Calculated properties

* an O vacancy with added 2 H near the interface of amorphous ZrO2 on amorphous SiO2, 0.3 Å into the amorphous ZrO2 from interface 1: HSE06 (remark: one site in one model; the passivant doesn't stay bonded at the defect; the defect moves or rebonds away from this site; this method missed its lab check) isotropic HFCC (91Zr) of the atom with the largest spin population, charge state +3 77.7 MHz